{"compound": "Y3Sc3FeSb2", "space_group": "Amm2", "method": "PET-OMat-S (machine-learned potential)", "cell volume per atom [Å³/atom]": 24.5}
{"compound": "BaSrZr2O6", "space_group": "Fm-3m", "system": "-0.8% biaxial strain parallel to (111)", "method": "PET-MAD-S 1.6 (machine-learned potential)", "cell volume per atom [Å³/atom]": 14.4}
{"compound": "Ti5Sn3", "space_group": "P63/mcm", "system": "+2.4% biaxial strain parallel to (0001), zero out-of-plane strain", "method": "DFT (PBE)", "density of electronic states g(E) within roughly 0.4 eV on either side of the Fermi level [states/eV per atom]": 1.005, "elastic strain energy [meV/atom]": 17.94, "mean in-plane stress (negative in compression) [GPa]": 6.153}
{"compound": "HfZrO4", "space_group": "Pc", "method": "GW (G0W0 from PBE)", "calculated band gap [eV]": 5.36}